Simulation summary

According to r²SCAN, HfTiV2Si4 (Pm) has a formation energy of -0.6 eV per atom.

At the r²SCAN level, Na5Cl4Br (I4/mmm) shows a formation energy of -2.1 eV per atom.

According to GGA-PBE, Pb2BiVO6 (P4/mmm, #123) (remark: not the ground state; doubtful: it includes the strain energy of another functional's geometry) has a formation energy of -1.3 eV per atom.

According to PW91, PtAgCu2 (P2) (remark: doubtful: it includes the strain energy of another functional's geometry) has a formation energy of 0.0 eV per atom.

At the GGA-PBE level, NaYBiI (P4/mmm) shows a formation energy of -1.0 eV per atom.

According to GGA-PBE, Zr2HfSiO8 (I-4m2, #119) has a formation energy of -3.2 eV per atom.

At the revTPSS level, MoP (P63/mmc) (remark: doubtful: it includes the strain energy of another functional's geometry) shows a formation energy of -0.7 eV per atom.

At the GGA-PBE level, ordered Hf0.75Zr0.25O2 (P2/m, #10) (remark: doubtful: it includes the strain energy of another functional's geometry) shows a formation energy of -3.4 eV per atom.